Computed values

r2SCAN run on Ca5AuZn2 (space group I4/mcm), (110)-oriented surface, Zn termination above 2 Ca finished: work function φ = 3.2 eV
HSE06 run on low quartz (SiO2), (C(Si) + N(O)) complex (remark: C_Si–N_O(+2) has rearranged away from the named sites) finished: complex binding energy (isolated defects minus complex) for (C(Si)-N(O))^+2 formed from C(Si)^+1 + N(O)^+1 = 1.75 eV